We ran hybrid DFT (HSE06) on layered perovskite Rb2MgF4 and found that its computed minimum direct energy gap is 8.74 eV and its bandgap calculated with spin–orbit coupling (SOC) is 8.59 eV. We ran DFT (r2SCAN) on Nb6PtAl (Pm-3) and found that its shear modulus is 85.4 GPa, its Young modulus is 223 GPa, its ν is 0.31, its ρ_calc is 9.34 g/cc, its incompressibility K is 192 GPa and its universal anisotropy factor AU is 0.32.